## NaInO2 (R-3m), +1% uniaxial strain along [11-20]
LAK results
remark: doubtful
hole effective mass m_h* harmonically averaged over directions: 1.672 mₑ

## In₂Al₃N₅ (R3m)
LDA results
hole effective mass m_h* harmonically averaged over directions: 0.556 mₑ

## La₂ScAlO₆ (P4/mmm)
GGA-PBEsol results
remark: doubtful
hole effective mass m_h* harmonically averaged over directions: 0.989 mₑ

## W3MoSe8 (Pmm2), at 3 GPa
PBE+D3(BJ) results
hole effective mass m_h* harmonically averaged over directions: 0.775 mₑ

## InSc₂BN₄ (Cm), -0.75% biaxial strain in the (010) plane
GGA-PBEsol results
hole effective mass m_h* harmonically averaged over directions: 1.232 mₑ
strain energy: 0.927 meV per atom
average in-plane normal stress (+ tensile, − compressive): -1.585 GPa

## Y₂ScInN₄ (P2/m), -0.8% biaxial strain in the (001) plane
GGA-PBE results
hole effective mass m_h* harmonically averaged over directions: 0.438 mₑ

## cubic perovskite LAO, +4.5% biaxial strain in the (111) plane
GGA-PBEsol results
remark: doubtful
hole effective mass m_h* harmonically averaged over directions: 0.940 mₑ

## La₂ScAl₃O₉ (Cmmm)
LAK results
hole effective mass m_h* harmonically averaged over directions: 0.865 mₑ

## monoclinic HfO2 (P21/c), at 7.5 GPa
GGA-PBEsol results
remark: doubtful
hole effective mass m_h* harmonically averaged over directions: 1.475 mₑ

## GaAlS₃ (C2/m)
GGA-PBE results
remark: doubtful
hole effective mass m_h* harmonically averaged over directions: 0.469 mₑ

## Sn₂GeSiO₈ (Pm), +1.5% biaxial strain in the (001) plane
r2SCAN+rVV10 results
hole effective mass m_h* harmonically averaged over directions: 1.613 mₑ

## Li4NH (I41/a), +2% biaxial strain in the (100) plane, other dimensions held
GGA-PBEsol results
remark: doubtful
hole effective mass m_h* harmonically averaged over directions: 2.477 mₑ

## Rb₃NbO₈ (I4̄2m), -1.5% biaxial strain in the (100) plane
r²SCAN results
remark: doubtful
hole effective mass m_h* harmonically averaged over directions: 4.348 mₑ

## YAl₃O₆ (C2/m), -2.4% biaxial strain in the (001) plane
vdW-DF-cx results
remark: doubtful
hole effective mass m_h* harmonically averaged over directions: 1.256 mₑ

## CdSnSiGeO₇ (P1)
r²SCAN results
remark: doubtful
hole effective mass m_h* harmonically averaged over directions: 2.245 mₑ

## InGa₂AlO₆ (Cm)
PBE+D3 results
remark: doubtful
hole effective mass m_h* harmonically averaged over directions: 4.950 mₑ

## KBiZr2O6 (P4/mmm)
GGA-PBEsol results
remark: doubtful
hole effective mass m_h* harmonically averaged over directions: 1.711 mₑ

## Ca2TiSnO6 (P4/mmm)
BLYP+U results
remark: doubtful
hole effective mass m_h* harmonically averaged over directions: 1.232 mₑ

## Pt₄S₅Se₃ (Cm)
revPBE results
hole effective mass m_h* harmonically averaged over directions: 0.821 mₑ

## rock salt sodium iodide
GGA-PBEsol results
hole effective mass m_h* harmonically averaged over directions: 0.740 mₑ

## Zn₄S₃Se (Pm)
PBE+D3 results
hole effective mass m_h* harmonically averaged over directions: 0.386 mₑ

## 3R-molybdenum diselenide, +1.5% biaxial strain in the (0001) plane, other dimensions held
LDA (VWN) results
hole effective mass m_h* harmonically averaged over directions: 0.806 mₑ
expt.: MoSe2 (phase not stated): hole mass = 0.67 m_e (monolayer, spin-resolved, lighter of two spin-split valence bands)

## MoSeTe (P6̄m2)
PW91 results
remark: doubtful
hole effective mass m_h* harmonically averaged over directions: 0.966 mₑ

## Sb4AlGaN6 (Cm)
PBE+D4 results
hole effective mass m_h* harmonically averaged over directions: 1.855 mₑ